## corundum (aluminium oxide), (F_O–V_Al) defect complex, charge state -1, total spin 1/2, approximate point group C1
hybrid DFT (HSE06) results
net unpaired spin on all aluminum atoms combined: -0.01 electrons
net unpaired spin on all fluorine atoms combined: 0.00 electrons
net unpaired spin on all oxygen atoms combined: 1.01 electrons

## wurtzite AlN co-doped with Be (25% of cation sites) and Ge (25% of cation sites), zero external stress, random alloy modelled by one Al24Be12Ge12N48 SQS
r²SCAN+rVV10 results
remark: not checked against measurements
unit-cell edge length a: 3.043 Å
lattice parameter c: 4.917 Å

## monoclinic zirconium oxide, C_i, net charge +2 e
DFT (r2SCAN) results
average Bader charge of 2 O atoms 1.3 Å from the defect center: -1.31 e
Q_Zr (Bader, single atom at r = 2.4 Å from the defect centre): 2.63 e
Q_O (Bader, single atom at r = 2.4 Å from the defect centre): -1.33 e
Q_O (Bader, single atom at r = 2.5 Å from the defect centre): -1.28 e
Q_O (Bader, single atom at r = 2.6 Å from the defect centre): -1.28 e
Q_Zr (Bader, single atom at r = 2.6 Å from the defect centre): 2.62 e

## the reaction N(CH3)2* → CH3NCH2* + H* on Ru(0001)
RPBE//rev-vdW-DF2 results
remark: not checked against measurements
ΔE of reaction with adsorbates at infinite separation: -0.29 eV